Calculated properties

r2SCAN+rVV10 gives a surface O atom (bonded to Zn and Ga, and to Si of the adsorbate; 0.4 Å below the adsorbate-free surface's top heavy atom) beside reacted SiH2(NEt2)2 (turned into C8H23N2Si (with H from the slab, on Ga and O)) on a-InGaZnO4 with OH coverage of 6.9 nm⁻² (0.43 nm⁻² coverage) (remark: one small patch, and a learned potential made the glass; the surface is metastable, as it has a lower form; other products may be lower) a length of the O–Zn bond of 1.92 Å, a length of the O–Ga bond of 2.08 Å and an O–Si bond length to the adsorbate of 1.66 Å.